{"compound": "CsC₆", "space_group": "P6₃/mmc, #194", "method": "r²SCAN", "shear modulus [GPa]": 72, "Young's modulus [GPa]": 179}
{"compound": "ordered HfGe₀.₅Si₁.₅", "space_group": "Pmmn, #59", "method": "r²SCAN", "shear modulus [GPa]": 94, "Young's modulus [GPa]": 227}
{"compound": "Hf₂NbC₂N", "space_group": "Immm, #71", "method": "r²SCAN", "shear modulus [GPa]": 200, "Young's modulus [GPa]": 483}
{"compound": "PmCd2F7", "space_group": "P63/mmc", "method": "r²SCAN+rVV10", "shear modulus [GPa]": 40, "Young's modulus [GPa]": 108}